Calculated properties

Cu (Fm-3m), under a constant hydrostatic tension of 2 GPa, in shear on (111) along [11-2], other stresses relaxed, stress and strain counted from the hydrostatic state by DFT-r2SCAN -> distance between the Cu-Cu neighbours that the load stretches most (at 0% shear strain) 2.537 Å, distance between the Cu-Cu neighbours that the load stretches most (at 1.4% shear strain) 2.552 Å, distance between the Cu-Cu neighbours that the load stretches most (at 3.5% shear strain) 2.574 Å, distance between the Cu-Cu neighbours that the load stretches most (at 7% shear strain) 2.612 Å, distance between the Cu-Cu neighbours that the load stretches most (at 10.5% shear strain) 2.651 Å, distance between the Cu-Cu neighbours that the load stretches most (at 11.4% shear strain) 2.661 Å